Computed values

compound  space group  system  theory  remark  result  experimental value
wurtzite aluminum arsenide (10-10) surface  P6_3mc  14.0 Å thick layer  revPBE  -  ionization potential 5.1 eV  AlAs (F-43m): ionisation energy 6 eV
Ga6Te4SeS  Cm  -  PBE+D3(BJ)  -  volume 28 Å³ per atom  -
Ti2SiGe (1 0 0) surface  C2/m  4.3 Å thick layer  GGA-PBE  -  work function 3.6 eV  -
TiNbO4  -  (100) surface slab, t_film ≈ 13 Å, surface ∥ parent {110}_tet  HSEsol  -  calculated band gap 0.0 eV  -
MoSiC2  P63mc  -  r²SCAN  -  elastic constant C33 453.4 GPa; elastic constant C44 86.40 GPa  -
strontium plumbate  Imma  -  GGA-PBEsol  -  mean electron effective mass 0.42 electron masses  -
MoAl5  P6322  -  r²SCAN  -  density of states within about 0.4 eV of the Fermi level 0.175 states/eV per atom  -
SrPbPI  R3m  sheet, 2 layers  r²SCAN+rVV10  doubtful  work function 6.2 eV  -